Within DFT (PBEsol), tetragonal YHfGa6 (P4/mmm) (remark: without LO-TO splitting) is found to have a maximum zone-center phonon frequency (no LO-TO splitting) of 223 cm^-1.

Within SOGGA, Ca3N2 (P-3m1) (-1.2% biaxial strain in the (10-10) plane) (remark: without LO-TO splitting) is found to have a maximum zone-center phonon frequency (no LO-TO splitting) of 412 cm^-1.